{"formula": "Hf-Pt-Pd-Cu compound HfPtPdCu", "sg": "I-4m2, No. 119", "xc": "PBEsol", "volume [Å³ per atom]": 15.1}
{"formula": "Na3Ag2AuF6 (sodium silver gold fluoride)", "sg": "C2/m, No. 12", "xc": "r²SCAN", "mean electronic relative permittivity": 3.215, "long-wavelength refractive index (mean over directions)": 1.793}